Ru(chd) adsorbed on Ru(0001) precovered with 1.9 C6H6 per nm², 1.59 nm² cell, chd: 1,3-cyclohexadiene | rev-vdW-DF2 | net QTAIM charge on the adsorbate -0.04 e | change in surface work function after adsorption -0.10 eV | highest harmonic wavenumber of the adsorbate 3081 1/cm